Crystal, Case, Method, Remark, Result
EtI adsorbed on amorphous Si3N4 with 4.3 NH2 and 4.3 NH per nm², "coverage 0.86 per nm², intact", r²SCAN+rVV10, "one small patch, and a learned potential made the glass; the surface is metastable, as it has a lower form", surface deformation energy 0.03 eV; ΔE_def of the adsorbate 0.00 eV; ΔE_int of the deformed adsorbate and slab -0.59 eV; nonlocal correlation contribution to the adsorption energy (dispersion) -0.31 eV
(101) facet of SiO2 in the α-cristobalite phase capped with 4.9 F per nm², surface Si atom (bonded to F and 3 O; 1.9 Å below the surface's top heavy atom; one of 4 alike), r²SCAN+rVV10, -, r(Si-F) 1.57 Å; r(Si-O) 1.61 Å
"*HCOOH → *COOH + *H on CO*-precovered Rh(111), 6.0 CO* nm⁻²", 1.01 nm² of surface per periodic cell, harmonic transition-state theory on rev-vdW-DF2, this method missed its lab check on clean surfaces' barriers, "base-10 logarithm of the forward reaction rate constant in s⁻¹ at 200 °C 7.0; base-10 logarithm of the forward reaction rate constant in s⁻¹ at 300 °C 7.8; base-10 logarithm of the forward reaction rate constant in s⁻¹ at 400 °C 8.3; log10 k_b (s⁻¹ per site, unit coverages) at 300 °C 4.6"
dissociation of an isolated MoClBr molecule into MoCl and Br⁻ upon capture of a free electron, -, PBE0-D3(BJ)//ωB97X-D3(BJ), not checked against measurements, thermodynamic threshold energy at 0 K 0.06 eV